crystal	symmetry	case	functional	remark	result
AlZr2Au3	No. 123	-	PBEsol	-	direction-averaged Drude plasma frequency 6.235 eV; ab-plane unscreened plasma frequency 6.830 eV; (ρλ)_avg over directions 8.453 10⁻¹⁶ Ω m²; ρλ perpendicular to the c-axis 6.920 10⁻¹⁶ Ω m²
GaAl2N2P	No. 156	-1.5% uniaxial strain along [11-20]	r²SCAN	doubtful	direction-averaged Drude plasma frequency 1.632 eV
Ca2NiAuN	No. 123	-	r²SCAN	-	direction-averaged Drude plasma frequency 3.169 eV; ab-plane unscreened plasma frequency 2.488 eV; intraband plasma frequency ω_p (E ∥ c) 4.212 eV; (ρλ)_avg over directions 23.59 10⁻¹⁶ Ω m²; ρλ perpendicular to the c-axis 39.12 10⁻¹⁶ Ω m²; ρλ figure of merit for c-axis transport 13.15 10⁻¹⁶ Ω m²
HfPdCu4	No. 216	-	PBEsol	-	direction-averaged Drude plasma frequency 2.949 eV; (ρλ)_avg over directions 24.50 10⁻¹⁶ Ω m²; isotropic Poisson ratio (VRH) 0.328; longitudinal acoustic velocity (polycrystalline average) 4.899 km/s; S-wave velocity of the polycrystalline material 2.478 km/s; θ_D from the mean sound velocity 350.8 K
Ga2NP	No. 156	-1.2% biaxial strain in the (10-10) plane	PBEsol	-	direction-averaged Drude plasma frequency 1.705 eV; (ρλ)_avg over directions 81.72 10⁻¹⁶ Ω m²; total energy per atom referenced to zero strain 3.002 meV/atom; average in-plane normal stress (+ tensile, − compressive) -2.671 GPa
NiIn4	No. 221	-	PBEsol	-	direction-averaged Drude plasma frequency 6.658 eV; (ρλ)_avg over directions 10.13 10⁻¹⁶ Ω m²; isotropic Poisson ratio (VRH) 0.352; longitudinal acoustic velocity (polycrystalline average) 3.459 km/s; S-wave velocity of the polycrystalline material 1.651 km/s; θ_D from the mean sound velocity 192.1 K
MgScCu4	No. 216	-	PBEsol	-	direction-averaged Drude plasma frequency 4.682 eV; (ρλ)_avg over directions 11.57 10⁻¹⁶ Ω m²; isotropic Poisson ratio (VRH) 0.286; longitudinal acoustic velocity (polycrystalline average) 5.513 km/s; S-wave velocity of the polycrystalline material 3.020 km/s; θ_D from the mean sound velocity 415.2 K
Zr2MoPd	No. 123	on the lattice of Ta2MoPd	PBEsol	doubtful: the differences between the cells may be largely numerical noise or rounding	direction-averaged Drude plasma frequency 4.165 eV; ab-plane unscreened plasma frequency 4.103 eV; intraband plasma frequency ω_p (E ∥ c) 4.287 eV; (ρλ)_avg over directions 14.02 10⁻¹⁶ Ω m²; ρλ perpendicular to the c-axis 13.80 10⁻¹⁶ Ω m²; ρλ figure of merit for c-axis transport 14.47 10⁻¹⁶ Ω m²
NiCuIn4	No. 97	-	r²SCAN	-	direction-averaged Drude plasma frequency 7.224 eV; ab-plane unscreened plasma frequency 7.336 eV; intraband plasma frequency ω_p (E ∥ c) 6.994 eV; (ρλ)_avg over directions 9.443 10⁻¹⁶ Ω m²; ρλ perpendicular to the c-axis 9.604 10⁻¹⁶ Ω m²; ρλ figure of merit for c-axis transport 9.138 10⁻¹⁶ Ω m²
In2GaAs2Sb	No. 164	+2.25% shear strain between [0001] and [1-100]	r²SCAN	doubtful: differences from other cells or methods may come from unequal k-meshes, smearings or other settings	direction-averaged Drude plasma frequency 5.959 eV; (ρλ)_avg over directions 13.88 10⁻¹⁶ Ω m²
CdSn3	I4/mmm	-	r²SCAN	-	direction-averaged Drude plasma frequency 8.901 eV; ab-plane unscreened plasma frequency 8.683 eV; intraband plasma frequency ω_p (E ∥ c) 9.322 eV; (ρλ)_avg over directions 8.568 10⁻¹⁶ Ω m²; ρλ perpendicular to the c-axis 9.085 10⁻¹⁶ Ω m²; ρλ figure of merit for c-axis transport 7.692 10⁻¹⁶ Ω m²
Ru2Co	No. 15	-	r²SCAN	doubtful	direction-averaged Drude plasma frequency 5.584 eV
MgScRh4	No. 216	-	PBEsol	-	direction-averaged Drude plasma frequency 4.504 eV; (ρλ)_avg over directions 11.20 10⁻¹⁶ Ω m²; isotropic Poisson ratio (VRH) 0.305; longitudinal acoustic velocity (polycrystalline average) 5.882 km/s; S-wave velocity of the polycrystalline material 3.116 km/s; θ_D from the mean sound velocity 413.7 K
CaAg2As2	No. 164	-	PBEsol	-	direction-averaged Drude plasma frequency 4.250 eV; ab-plane unscreened plasma frequency 4.177 eV; intraband plasma frequency ω_p (E ∥ c) 4.392 eV; (ρλ)_avg over directions 16.14 10⁻¹⁶ Ω m²; ρλ perpendicular to the c-axis 16.04 10⁻¹⁶ Ω m²; ρλ figure of merit for c-axis transport 16.36 10⁻¹⁶ Ω m²
Al3Si	Pm-3m	-	PBEsol	-	direction-averaged Drude plasma frequency 11.93 eV; (ρλ)_avg over directions 5.064 10⁻¹⁶ Ω m²
Zn3Al	R-3m	-	r²SCAN	-	direction-averaged Drude plasma frequency 10.05 eV; ab-plane unscreened plasma frequency 10.25 eV; intraband plasma frequency ω_p (E ∥ c) 9.658 eV; (ρλ)_avg over directions 7.176 10⁻¹⁶ Ω m²; ρλ perpendicular to the c-axis 6.920 10⁻¹⁶ Ω m²; ρλ figure of merit for c-axis transport 7.751 10⁻¹⁶ Ω m²